First-principles data

Compound; Symmetry; Case; Method; Remark; Only stable charge [e]
wurtzite GaN; P6_3mc; defect pair of B replacing Ga and an interstitial Li atom; HSE06 hybrid DFT; shallow levels aren't counted; 1
beta-Ga2O3; C2/m; defect pair of Al replacing Ga and Cl replacing O; HSE06 hybrid DFT; shallow levels aren't counted; 1
3C-SiC; -; defect pair of P replacing Si and P replacing Si; HSE06 hybrid DFT; shallow levels aren't counted; 2
diamond-cubic Ge; -; defect pair of Sn at a substitutional site and an interstitial O atom; HSE06 hybrid DFT; shallow levels aren't counted; 0
alpha-SnO; P4/nmm; N on O's site next to Na on Sn's site; HSE06 hybrid DFT; shallow levels aren't counted; -2
bixbyite In2O3; Ia-3; defect pair of F replacing O and Ga replacing In; HSE06 hybrid DFT; shallow levels aren't counted; 1
diamond cubic Si; Fd-3m; defect pair of Te at a substitutional site and an interstitial H atom; HSE06 hybrid DFT; shallow levels aren't counted; 1
anatase TiO2; -; O monovacancy; HSE06 hybrid DFT; shallow levels aren't counted; 2
wurtzite ZnO; P63mc; Si on Zn's site next to Si on Zn's site; HSE06 hybrid DFT; "Si_Zn–Si_Zn(+4) may not be converged; shallow levels aren't counted"; 4
ZB GaAs; -; defect pair of C replacing As and Si replacing Ga; HSE06 hybrid DFT; shallow levels aren't counted; 0
InGaZnO4; P2/m; Hf on In's site, an ordered alloy; HSE06 hybrid DFT; shallow levels aren't counted; 1
2H-MoS2; P6_3/mmc; Se replacing S; HSE06 hybrid DFT; shallow levels aren't counted; 0
zincblende SiGe; F-43m; defect pair of an interstitial F atom and an interstitial F atom, ordered alloy; HSE06 hybrid DFT; "F_i–F_i(0) can rearrange into a lower defect; shallow levels aren't counted"; 0
wurtzite AlN; P6_3mc; defect pair of Ga replacing Al and Ga replacing Al; HSE06 hybrid DFT; shallow levels aren't counted; 0
cubic InP; F-43m; defect pair of Sn replacing In and Sn replacing In; HSE06 hybrid DFT; shallow levels aren't counted; 2
rutile GeO2; P42/mnm; interstitial H next to interstitial H; HSE06 hybrid DFT; shallow levels aren't counted; 2
zincblende CdTe; F-43m; Ga replacing Cd; HSE06 hybrid DFT; shallow levels aren't counted; 1
cubic ZnTe; -; defect pair of Al replacing Zn and P replacing Te; HSE06 hybrid DFT; shallow levels aren't counted; 0
2H-WS2; -; defect pair of N replacing S and Re replacing W; HSE06 hybrid DFT; shallow levels aren't counted; 0
cuprite (Cu2O); -; defect pair of N replacing O and Zn replacing Cu; HSE06 hybrid DFT; shallow levels aren't counted; 0
2H-WSe2; -; O replacing Se; HSE06 hybrid DFT; shallow levels aren't counted; 0